## rocksalt-structured AlN with 4.17% of its cation sites taken by Zn and 4.17% by Ti, relaxed lattice parameters and positions (zero stress), one Al$_{44}$Zn$_2$Ti$_2$N$_{48}$ SQS, no configurational averaging
DFT (LDA) results
remark: the same calculation in r2SCAN+rVV10 missed its lab check
energy relative to the wurtzite phase: 196.0 meV per formula unit

## Gd-doped layered hexagonal Ga$_{0.75}$Sc$_{0.25}$N (16.7% of cation sites, layers held flat), relaxed lattice parameters and positions (zero stress), one Ga$_{28}$Sc$_{12}$Gd$_8$N$_{48}$ SQS, no configurational averaging
HSE06 on r2SCAN+rVV10 geometries results
remark: not checked against measurements
energy relative to the wurtzite phase: 187.6 meV per formula unit

## rs-ZnO with 41.7 cation% Mg, relaxed lattice parameters and positions (zero stress), one Zn$_{28}$Mg$_{20}$O$_{48}$ SQS, no configurational averaging
r2SCAN+rVV10 results
remark: this method missed its lab check
energy relative to the wurtzite phase: -19.3 meV per formula unit

## layered hexagonal (held flat) AlN with Ca on 33.3% of the cation sites and Ta on 16.7% of the cation sites, stress-free, one quasi-random Al24Ca16Ta8N48 cell
DFT-r2SCAN results
remark: not checked against measurements
energy relative to the wurtzite phase: 88.3 meV per formula unit

## ZB AlN containing 16.7% yttrium (cation basis), relaxed lattice parameters and positions (zero stress), one Al$_{40}$Y$_8$N$_{48}$ SQS, no configurational averaging
DFT-r2SCAN results
remark: not checked against measurements
energy relative to the wurtzite phase: 81.8 meV per formula unit

## rs-Ga$_{0.75}$Sc$_{0.25}$N with 12.5 cation% Gd, relaxed lattice parameters and positions (zero stress), one Ga$_{30}$Sc$_{12}$Gd$_6$N$_{48}$ SQS, no configurational averaging
HSE06 on r2SCAN+rVV10 geometries results
remark: the same calculation in r2SCAN+rVV10 missed its lab check
energy relative to the wurtzite phase: 427.9 meV per formula unit

## cubic zinc-blende Al$_{0.67}$Sc$_{0.33}$N with Hf substituted on 12.5% of the cation sites and 4.17% of the cation sites left vacant for charge compensation, relaxed lattice parameters and positions (zero stress), one Al$_{24}$Sc$_{16}$Hf$_6$N$_{48}$ SQS, no configurational averaging
r2SCAN+rVV10 results
remark: not checked against measurements
energy relative to the wurtzite phase: 195.6 meV per formula unit

## Y-doped layered hexagonal Al$_{0.75}$Sc$_{0.25}$N (16.7% of cation sites, layers held flat), relaxed lattice parameters and positions (zero stress), one Al$_{28}$Sc$_{12}$Y$_8$N$_{48}$ SQS, no configurational averaging
DFT-PBEsol results
remark: not checked against measurements
energy relative to the wurtzite phase: 79.4 meV per formula unit

## ZB Al$_{0.83}$Sc$_{0.17}$N containing 16.7% lanthanum (cation basis), relaxed lattice parameters and positions (zero stress), one Al$_{32}$Sc$_8$La$_8$N$_{48}$ SQS, no configurational averaging
r2SCAN+rVV10 results
remark: not checked against measurements
energy relative to the wurtzite phase: 68.8 meV per formula unit

## Y-doped layered hexagonal Al$_{0.75}$Sc$_{0.25}$N (2.08% of cation sites, layers held flat), relaxed lattice parameters and positions (zero stress), one Al$_{35}$Sc$_{12}$YN$_{48}$ SQS, no configurational averaging
r2SCAN+rVV10 results
remark: not checked against measurements
energy relative to the wurtzite phase: 117.9 meV per formula unit

## Ca/Ti co-substituted AlN in the layered hexagonal phase, kept flat, with cation-site fractions of 12.5% and 12.5%, respectively, relaxed lattice parameters and positions (zero stress), one Al$_{36}$Ca$_6$Ti$_6$N$_{48}$ SQS, no configurational averaging
DFT-PBEsol results
remark: not checked against measurements
energy relative to the wurtzite phase: 126.1 meV per formula unit

## zinc blende AlN with Sb on 25% of the cation sites, stress-free, one quasi-random Al36Sb12N48 cell
r2SCAN+rVV10 results
remark: not checked against measurements
energy relative to the wurtzite phase: 40.2 meV per formula unit

## rs-AlN with 8.33 cation% Lu, relaxed lattice parameters and positions (zero stress), one Al$_{44}$Lu$_4$N$_{48}$ SQS, no configurational averaging
DFT-r2SCAN results
remark: the same calculation in r2SCAN+rVV10 missed its lab check
energy relative to the wurtzite phase: 350.6 meV per formula unit

## ZB GaN containing 8.33% magnesium and 8.33% hafnium (cation basis), relaxed lattice parameters and positions (zero stress), one Ga$_{40}$Mg$_4$Hf$_4$N$_{48}$ SQS, no configurational averaging
DFT-PBEsol results
remark: not checked against measurements
energy relative to the wurtzite phase: 15.1 meV per formula unit

## rocksalt-structured AlN with 12.5% of its cation sites taken by Mg and 12.5% by Sn, relaxed lattice parameters and positions (zero stress), one Al$_{36}$Mg$_6$Sn$_6$N$_{48}$ SQS, no configurational averaging
DFT-r2SCAN results
remark: the same calculation in r2SCAN+rVV10 missed its lab check
energy relative to the wurtzite phase: 331.4 meV per formula unit

## Al$_{0.67}$Sc$_{0.33}$N:Ca (rock salt, 18.8 cation% Ca, 6.25% of N sites vacant for charge compensation), relaxed lattice parameters and positions (zero stress), one Al$_{23}$Sc$_{16}$Ca$_9$N$_{45}$ SQS, no configurational averaging
r2SCAN+rVV10 results
remark: this method missed its lab check
energy relative to the wurtzite phase: 9.3 meV per formula unit